First-principles data

| crystal | system | functional | remark | defect formation energy at the boundary minus that of the same defect in bulk CoSi [eV] |
|---|---|---|---|---|
| diffusion of the Si vacancy along the coincidence interface of B20 CoSi(001) with O-terminated α-quartz SiO2(0001) | commensurate 8:7 interface supercell, rotated 0°, SiO$_2$ strained 2.9%/1.8% | r2SCAN meta-GGA | this method missed its lab check; an idealized interface; the host has moments that may be an artifact; not relaxed in its magnetic state; r2SCAN probably overstates its magnetism; the interface was relaxed in a higher electronic state | -1.36 |